Simulation summary

Task: estimate the TASK result for near-interfacial V_O in an amorphous HfO2/InGaZn4O7 bilayer, both layers amorphous (site in the amorphous InGaZn4O7 film, 6.7 Å off interface 1, bonds to 2 gallium and 1 zinc) (remark: one site in one model; the glass itself may hold the carrier; not converged with the cell's size; a lower structure may be missing; the same calculation in HSE06 missed its lab check).
Answer: (+2/0) charge transition level above the a-InGaZn4O7 VBM 2.24 eV

Q: What does rev-vdW-DF2 give for CH3OH_ads → CH3O_ads + H_ads on aluminum-terminated Al3Ti(110) (remark: not checked against measurements)?
A: The reaction energy with each species adsorbed separately is -0.90 eV.

Task: estimate the CCSD(T)//ωB97X-D3(BJ) result for the gas-phase dissociative electron attachment e⁻ + ZnEt(NMe2) → Zn(NMe2)⁻ + C2H5 (remark: not checked against measurements).
Answer: 0 K thermochemical limit for the reaction 1.69 eV

Q: What does LAK on r2SCAN geometries give for InGaZnO4:Si (R3m, 11.1% substitution on the Ga site, [Si] = 1.4×10²¹ cm⁻³) (host crystal with unmixed Ga and Zn layers at its undoped r2SCAN lattice constants, regularly spaced neutral dopants, without spin-orbit effects) (remark: not checked against measurements)?
A: The shift of the valence band maximum on doping, referenced to the host atomic cores is -0.073 eV, the valence-band-edge spectral weight after doping is 97 %, the Si contribution to the valence band maximum is 0.1 %, the CBM shift upon doping, with host-core alignment is -0.058 eV, the band-unfolding weight of the CBM state is 99 % and the Si contribution to the conduction band minimum is 1.3 %.

Task: estimate the r2SCAN+rVV10 result for a 6-atom Pt cluster on monolayer WSe2 (lowest heaped or upright form).
Answer: min. d(Pt–Pt), intracluster 2.49 angstrom, shortest interatomic distance to Se in the surface 2.31 angstrom, net Bader charge of the cluster -0.34 e, ms of the cluster (Hirshfeld, net) 1.9 μB and E_adh (vs. isolated cluster at its as-adsorbed geometry, positive if bound) 5.04 eV

Q: What does PBE0-D3(BJ) give for the gas-phase reaction AuMe3(OH2) → AuMe3 + H2O (remark: this method missed its lab check)?
A: The bond dissociation energy at 298 K (as an enthalpy) is 60.2 kJ mol⁻¹ and the reaction entropy change at 298 K, 1 bar is 138 J/(mol K).

Q: What does r2SCAN+rVV10 give for a substrate-free ZrO2 film with a thickness of 6 cation layers, cut parallel to the (001) plane of the polar Pca21 crystal (c as the polar axis, each termination takes up 1 HF per cell of area 27 Å², terminations named for their as-cleaved polarity) (remark: not checked against measurements; the film left that phase as it relaxed, and what it became depends on the search)?
A: The ⟨d_bond⟩ in cation layer 1 from the P+ face is 2.107 angstrom, the ⟨d_bond⟩ in cation layer 2 from the P+ face is 2.140 angstrom, the ⟨d_bond⟩ in cation layer 3 from the P+ face is 2.141 angstrom, the ⟨d_bond⟩ in cation layer 4 from the P+ face is 2.141 angstrom, the ⟨d_bond⟩ in cation layer 5 from the P+ face is 2.138 angstrom and the ⟨d_bond⟩ in cation layer 6 from the P+ face is 2.112 angstrom.

Q: What does DFT (PBEsol) give for the band of the torsion of NH2 bonded to N (mixed with the skeletal bend at Mo bonded to four F and two N; one mode per cell) at the reacting site after the step N-MoF5* + N2H4 → N-MoF4(NHNH2)* + HF (earlier: MoF6 binds at N-H and loses F as HF; one surface proton had also moved) on β-Si3N4(0001) with 6.0 NH2 and 6.0 NH per nm² (1.5 nm² cell) (remark: not checked against measurements; the product may have lower forms; less sure, as it couples to atoms that were held; rough, from few k-points)?
A: The IR band intensity per simulation cell (sum over both field directions parallel to the surface) is 14 km/mol.

Q: What does ωB97X-D3(BJ) give for gaseous SiCl3(OtBu) (name: (tert-butoxy)trichlorosilane)?
A: The ZPVE is 3.633 eV.

Q: What does r2SCAN+rVV10 give for CF2 on the bare aluminum (111) surface (coverage 0.91 × 10¹⁴ cm⁻², molecular state) (remark: at best metastable, as a reacted form is lower in r2SCAN+rVV10)?
A: The surface distortion energy is 0.16 eV, the molecular deformation energy on adsorption is 0.24 eV, the interaction energy of the deformed adsorbate and surface is -2.08 eV, the non-local dispersion part of the adsorption energy is -0.14 eV, the change in zero-point energy upon adsorption is 0.04 eV and the highest harmonic wavenumber of the adsorbate is 981 1/cm.

Q: What does PBE0-D3(BJ)/SMD//B3LYP-D4 give for the aqueous oxidation of the Si-Si bond of Si(SiH3)(OH)2-SiH3 (a cluster model of silicon) by peracetic acid (3 further explicit waters, etchant at 1 mol/L, multistep oxidation) (remark: this method missed its lab check)?
A: The largest free energy barrier at 25 °C measured from the reactants or any preceding minimum is 70.4 kJ mol⁻¹ and the lg(k/s⁻¹) per bond from Eyring theory at 25 °C and c(etchant) = 1 mol/L is 0.5.

Task: estimate the transition-state theory on optB88-vdW//r2SCAN+rVV10 result for the reaction [C2H5O]* + Hf(NMe2)4 → NMe2* + [C2H5O]Hf(NMe2)3 (Hf(NMe2)4 = tetrakis(dimethylamido)hafnium) at a full inhibitor layer of ethanol (bound by EtOH + OH* → C2H5O* + H2O; 5.9 per nm²), less one molecule per cell, on a-HfO2 with an OH site density of 6.7 sites/nm² (1.19 nm² slab cell, gas phase at 10 Pa) (remark: not checked against measurements; a higher saddle may lie on the way; an unconfirmed saddle; one patch of a glass that a learned potential made; with estimated vibrations).
Answer: log10 of the first-order rate constant for reaction of the adsorbed species, in s⁻¹, at 250 °C -15.5

Task: estimate the ωB97X-D3(BJ) result for gaseous MnCl(CO)5⁺ (doublet, cation of: pentacarbonylchloromanganese) (remark: a ground state's spin is unsure).
Answer: min. Hirshfeld spin pop., single carbonyl ligand -0.01 and highest Hirshfeld spin population on one carbonyl ligand 0.02

Q: What does r2SCAN + Boltzmann transport with a constant mean free path give for orthorhombic rhodium antimonide Rh2Sb (Pnma) (r2SCAN-relaxed structure, b < a < c) (remark: not checked against measurements)?
A: The transverse ordinary magnetoresistance Δρ/ρ0 (three-axis mean, B × mean free path = 100 T·nm) is 1.9 %, the transverse ordinary magnetoresistance Δρ/ρ0 (three-axis mean, B × mean free path = 1000 T·nm) is 55 %, the orbital LMR at B × MFP = 100 T nm (mean of three axes) is 0.78 % and the orbital LMR at B × MFP = 1000 T nm (mean of three axes) is 16 %.

Task: estimate the ωB97X-D3(BJ) result for gaseous ZnCl(NEtMe)⁺ (doublet, cation of: chloro(ethylmethylamido)zinc).
Answer: d(Zn–Cl) 2.051 angstrom, d(Zn–N) 1.919 angstrom and Cl–Zn–N valence angle 179 degrees

Q: What does transition-state theory on HSE06-D3(BJ)//r2SCAN+rVV10 give for the etch step (*O)2SiF2 + SF4(g) → (*O)SiF3 + *OSF3 (SF4 breaking the Si-O back bond; once the site has reacted with 1 HF) on α-cristobalite SiO2(101) slab terminated by 4.9 single Si–OH groups per nm² of surface (computational cell spanning 1.63 nm² in the surface plane) (remark: r2SCAN+rVV10 missed its lab check on barriers)?
A: The log10 of the reaction rate per free site in s⁻¹ from the gas phase at 1 Torr and 25 °C is -14.9, the log10 of the reaction rate per free site in s⁻¹ from the gas phase at 1 Torr and 250 °C is -8.6, the log10 of the reaction rate per free site in s⁻¹ from the gas phase at 1 Torr and 600 °C is -5.1, the log base 10 of the per-second reaction rate constant of the adsorbed species at 25 °C is -10.5, the log base 10 of the per-second reaction rate constant of the adsorbed species at 250 °C is -1.4 and the log base 10 of the per-second reaction rate constant of the adsorbed species at 600 °C is 3.5.

Q: What does harmonic transition-state theory on optB88-vdW//rev-vdW-DF2 give for CH3NH2_ads → CH2NH2_ads + H_ads on silicon-terminated NbSi2(10-12) (remark: the same calculation in rev-vdW-DF2 missed its lab check on barriers)?
A: The base-10 logarithm of the per-site reverse rate constant in s⁻¹ at 300 °C and unit coverages is -1.5 and the log10 of the probability of reaction per surface impingement from the gas at 300 °C is -7.2.

Task: estimate the DFT (r2SCAN) result for V_Si in zinc-blende Si0.5Ge0.5 (F-43m) (chemically ordered alloy, total spin moment of 1 μ_B in the +1 charge state and 0 μ_B in the 0 charge state) (remark: the spin is unsure; such energies were too low in their lab check).
Answer: vertical luminescence energy for conduction-band electron capture, initial defect charge +1 0.66 eV and vertical photoionisation energy for hole release from charge state +1 0.11 eV

Q: What does r2SCAN+rVV10 give for the reaction Hf(NMe2)4 → Hf(NMe2)3* + NMe2* (Hf(NMe2)4 = tetrakis(dimethylamido)hafnium) at a full inhibitor layer of benzaldehyde (bound by benzaldehyde → C7H5O* + ½ H2; 2.5 per nm²), less one molecule per cell, on pristine Ru(0001) (cell footprint 1.57 nm²) (remark: not checked against measurements; the inhibitors move aside, over an unknown barrier)?
A: The ΔE‡ relative to the separated reactants is 0.43 eV, the barrier height measured from the adsorbed state is 1.36 eV, the ΔETS = ETS(with inhibitor) − ETS(without inhibitor), best site on each surface is 3.62 eV and the ΔEr for forming the adsorbed products from the non-interacting reactants is -1.72 eV.

Task: estimate the binary-encounter-Bethe (BEB) theory on Hartree-Fock orbitals with an ωB97M-V threshold result for gaseous In(O2CH)2 (name: bis(formato)indium) (remark: not checked against measurements).
Answer: σ_ion (total, electron impact, 70 eV) 11.6 Å², σ_ion (total, electron impact, 100 eV) 12.1 Å², σ_ion (total, electron impact, 200 eV) 10.6 Å², σ_ion (total, electron impact, 500 eV) 6.78 Å² and σ_ion (total, electron impact, 1000 eV) 4.27 Å²

Q: What does ωB97M-V without VV10//ωB97X-D3(BJ) give for gaseous GeH3(NEtMe) (name: (ethylmethylamino)germane)?
A: The molecular dipole moment is 0.51 D.

Task: estimate the ωB97M-V//ωB97X-D3(BJ) result for gaseous RuH3 (name: ruthenium trihydride) (remark: a ground state's spin is unsure).
Answer: change in anion energy upon geometry optimization from the neutral structure -0.04 eV

Task: estimate the DFT (r2SCAN) result for the 11 O atoms (those within 4 Å of the defect) at an O vacancy holding one H (charge +1; as H on metal; the missing O was bonded to 3 In and 1 Ga; nearest metals Ga at 1.8 Å, In at 2.2 Å, In at 2.3 Å, In at 2.3 Å and In at 3.4 Å) in amorphous indium gallium zinc oxide with an atomic ratio of In:Ga:Zn = 5:1:3 (remark: not checked against measurements; a learned potential made the glass; without the cell's charged background, about 0.2 eV higher per unit of positive charge).
Answer: mean initial-state chemical shift in O 1s binding energy with respect to the same sites in the defect-free host 0.18 eV

Q: What does harmonic transition-state theory on RPBE//rev-vdW-DF2 give for the reaction MoN(CO)* → MoN* + CO* on Mo(110) (remark: the saddle is mainly another motion than the bond's breaking)?
A: The log10 of the forward rate constant in s⁻¹ at 200 °C is 6.2, the log10 of the forward rate constant in s⁻¹ at 300 °C is 7.3, the log10 of the forward rate constant in s⁻¹ at 400 °C is 8.1 and the base-10 logarithm of the per-site reverse rate constant in s⁻¹ at 300 °C and unit coverages is 12.0.